| crystal | system | functional | remark | isotropic ⁶⁹Ga hyperfine interaction A_iso [MHz] | smallest-magnitude principal component of the ⁶⁹Ga HFC tensor [MHz] | principal ⁶⁹Ga hyperfine coupling constant of intermediate magnitude [MHz] | gallium-69 principal hyperfine parameter A of largest magnitude [MHz] |
|---|---|---|---|---|---|---|---|
| amorphous In-Ga-Zn oxide (In:Ga:Zn = 1:3:2) | Ga atom (neighbours O at 1.80, 1.83 and 1.89 Å; nearest metal Ga at 3.17 Å; 1.89 Å from the defect) with the most spin in its sphere at an O vacancy (charge +1; the missing O was bonded to 2 Ga and 1 Zn; nearest metals Ga at 1.9 Å, Zn at 2.0 Å, Ga at 2.2 Å, Ga at 3.7 Å and Zn at 3.9 Å) | HSE06 on r2SCAN geometries | not checked against measurements; a learned potential made the glass; this method's Ga and In couplings were 30 to 70% too small in two measured radicals; the isotropic part lacks core polarization; this form is never the stable one in HSE06 | 879 | 827 | 828 | 983 |
| amorphous In-Ga-Zn oxide (In:Ga:Zn = 2:3:1) | Ga atom (neighbours O at 1.83, 1.83 and 1.94 Å; nearest metal Ga at 2.75 Å; 1.85 Å from the defect) with the most spin in its sphere at an O vacancy (charge +1; the missing O was bonded to 2 Ga and 1 Zn; nearest metals Ga at 1.8 Å, Ga at 1.8 Å, Zn at 2.7 Å, Ga at 3.5 Å and Zn at 3.5 Å) | HSE06 on r2SCAN geometries | not checked against measurements; a learned potential made the glass; this method's Ga and In couplings were 30 to 70% too small in two measured radicals; the isotropic part lacks core polarization; this form is never the stable one in HSE06 | 818 | 751 | 758 | 945 |
| In-Ga-Zn oxide (amorphous, 3:1:1 metal atomic ratio) | Ga atom (neighbours O at 1.79, 1.81 and 1.82 Å; nearest metal Zn at 2.89 Å; 1.99 Å from the defect) at an O vacancy (charge +1; the missing O was bonded to 2 In and 1 Ga; nearest metals In at 1.7 Å, Ga at 2.0 Å, In at 2.3 Å, In at 3.0 Å and In at 3.4 Å) | HSE06 on r2SCAN geometries | not checked against measurements; a learned potential made the glass; it may ionize in a larger cell; this method's Ga and In couplings were 30 to 70% too small in two measured radicals; the isotropic part lacks core polarization; this form is never the stable one in HSE06 | 449 | 410 | 414 | 522 |
| amorphous gallium-zinc oxide (1:1 Ga:Zn) | Ga atom (neighbours O at 1.86, 1.88 and 1.94 Å; nearest metal Zn at 2.77 Å; 3.88 Å from the defect) with the most spin in its sphere at an O vacancy holding one H (charge 0; as H on metal; the missing O was bonded to 1 Ga and 3 Zn; nearest metals Zn at 2.0 Å, Zn at 2.0 Å, Ga at 2.0 Å, Zn at 2.1 Å and Zn at 3.6 Å) | LAK on r2SCAN geometries | not checked against measurements; a learned potential made the glass; the isotropic part lacks core polarization; this form is never the stable one in HSE06 | 2000 | 1931 | 1935 | 2133 |
| amorphous gallium-zinc oxide (5:1 Ga:Zn) | Ga atom (neighbours O at 1.80, 1.83 and 1.89 Å; nearest metal Ga at 2.74 Å; 1.8 Å from the defect) with the most spin in its sphere at an O vacancy holding one H (charge 0; as H on metal; the missing O was bonded to 3 Ga; nearest metals Ga at 1.6 Å, Ga at 1.8 Å, Ga at 2.0 Å, Ga at 3.5 Å and Ga at 3.5 Å) | DFT (r2SCAN) | not checked against measurements; a learned potential made the glass; the structure isn't a minimum in HSE06; this method's Ga and In couplings were 30 to 70% too small in two measured radicals; the isotropic part lacks core polarization; this form is never the stable one in HSE06 | 1472 | 1401 | 1406 | 1610 |
| amorphous InGaZnO4 cooled from the melt at 270 K/ps | Ga atom (neighbours O at 1.83, 1.87, 1.89 and 1.90 Å; nearest metal Zn at 2.94 Å; 4.63 Å from the defect) at an O vacancy (charge +1; the missing O was bonded to 1 In, 1 Ga and 2 Zn; nearest metals Ga at 1.8 Å, In at 2.1 Å, Zn at 2.3 Å, Zn at 2.5 Å and In at 3.6 Å) | HSE06 on r2SCAN geometries | not checked against measurements; a learned potential made the glass; this method's Ga and In couplings were 30 to 70% too small in two measured radicals; the isotropic part lacks core polarization; this form is never the stable one in HSE06 | 59.5 | 56.1 | 56.3 | 66.2 |
| Ga2O3 with an amorphous structure | Ga atom (neighbours O at 1.84, 1.84 and 1.85 Å; nearest metal Ga at 3.03 Å; 1.67 Å from the defect) with the most spin in its sphere at an O vacancy (charge +1; the missing O was bonded to 3 Ga; nearest metals Ga at 1.7 Å, Ga at 1.9 Å, Ga at 2.1 Å, Ga at 3.0 Å and Ga at 3.5 Å) | DFT (r2SCAN) | not checked against measurements; a learned potential made the glass; this method's Ga and In couplings were 30 to 70% too small in two measured radicals; the isotropic part lacks core polarization; this form is never the stable one in HSE06 | 1726 | 1662 | 1665 | 1851 |
| amorphous indium-gallium oxide (1:5 In:Ga) | Ga atom (neighbours O at 1.81, 1.85, 1.85 and 1.94 Å; H at 2.18 Å; nearest metal Ga at 2.73 Å; 2.18 Å from the defect) at interstitial H (charge 0; as H on metal; nearest metals Ga at 2.2 Å, Ga at 2.9 Å, In at 3.1 Å, Ga at 3.3 Å and Ga at 3.3 Å) | DFT (r2SCAN) | a learned potential made the glass; the structure isn't a minimum in HSE06; this method's Ga and In couplings were 30 to 70% too small in two measured radicals; the isotropic part lacks core polarization; this form is never the stable one in HSE06 | -132 | -117 | -137 | -141 |